Ce$_4$ThN$_5$ (I4/m, tetragonal) was studied in r2SCAN, where its μ$_{0M}$ equals 0.22 T and its spin polarization at the Fermi level equals 59 %.

Within r2SCAN+U, SrLaFeO$_4$ (I4mm, tetragonal) is found to have a single-crystal elastic constant C11 of 249 GPa, a single-crystal elastic constant C12 of 78.8 GPa, a single-crystal elastic constant C13 of 113 GPa, a single-crystal elastic constant C33 of 256 GPa, a single-crystal elastic constant C44 of 81.5 GPa and a single-crystal elastic constant C66 of 74.6 GPa.